First-principles data

Calculations on TlIr2Li [P63/mmc] with SevenNet-l3i5 (machine-learned potential) yield a c11 of 133.1 GPa, a c12 of 120.5 GPa, a c13 of 113.1 GPa, a c33 of 434.6 GPa and a c44 of -3.35 GPa.
Calculations on AlB3N3As [Imm2] with rev-vdW-DF2 yield an average volume per atom of 12 A^3/atom.
With PET-MAD-S 1.6 (machine-learned potential), we obtain for cubic TiSrO3 [Pm-3m] (-2% uniaxial strain along [110]) a strain energy per atom of 4.322 meV/atom and a uniaxial stress σ (positive in tension) of -5.861 GPa.
Calculations on ScVPt2 [Amm2] (on the lattice of ScTaPt2) with AM05 yield a D(E) averaged from about 0.2 eV below to about 0.2 eV above E_F of 0.892 states/eV per atom, an avg. Fermi velocity v_F of 2.276 10⁵ m/s, a near-E_F spin polarization of -8.54 % and a maximum local spin moment of 0.587 Bohr magnetons.